First-principles data

gas-phase dissociative ionization e⁻ + MgH(vinyl) → MgH + C2H3⁺ + 2 e⁻ / CCSD(T)//ωB97X-D3(BJ) (remark: not checked against measurements) / E_th (thermochemical, 0 K): 11.72 eV
gas-phase dissociative ionization e⁻ + SnMe(OH)3 → SnMe(OH)2 + OH⁺ + 2 e⁻ / CCSD(T)//ωB97X-D3(BJ) (remark: not checked against measurements) / E_th (thermochemical, 0 K): 16.96 eV
gas-phase ion-pair formation e⁻ + BCl2(NHMe) → BCl2⁻ + NHMe⁺ (rearranged) + e⁻ / ωB97M-V//ωB97X-D3(BJ) (remark: not checked against measurements) / E_th (thermochemical, 0 K): 10.19 eV
gas-phase dissociative ionization e⁻ + SiBr(OMe)3 → SiBr(OMe)2 + OCH3⁺ (rearranged) + 2 e⁻ / ωB97M-V//ωB97X-D3(BJ) (remark: not checked against measurements) / E_th (thermochemical, 0 K): 12.37 eV
the gas-phase dissociative ionization e⁻ + Ni(CO) → Ni + CO⁺ + 2 e⁻ / ωB97M-V//ωB97X-D3(BJ) (remark: not checked against measurements; unsure, as CCSD(T) disagrees; the double hybrid and the other functionals disagree) / E_th (thermochemical, 0 K): 15.50 eV
gas-phase electron-impact dissociative ionization C2H5 + e⁻ → H⁺ + CH3CH + 2e⁻, parent molecule: ethyl radical / CCSD(T)//ωB97X-D3(BJ) (remark: not checked against measurements; a ground state's spin is unsure) / E_th (thermochemical, 0 K): 18.18 eV
gas-phase dissociative electron attachment e⁻ + SiMe(OEt)3 → Si(OEt)3 + CH3⁻ / B2GP-PLYP-D3(BJ)//ωB97X-D3(BJ) (remark: not checked against measurements) / E_th (thermochemical, 0 K): 4.09 eV
gas-phase dissociative ionization e⁻ + IrCp(CO)(PH3) → Ir(CO)(PH3) + Cp⁺ + 2 e⁻ / PBE0-D3(BJ)//ωB97X-D3(BJ) (remark: not checked against measurements) / E_th (thermochemical, 0 K): 12.14 eV